Calculated properties

With DFT-HSE06, we obtain for Zn₂SeTe (P3m1) a volume of 26.1 Å³ per atom.
Calculations on Pt₂NiPdSi₂ (P4̄m2) with DFT-PBEsol yield a volume of 13.4 Å³ per atom.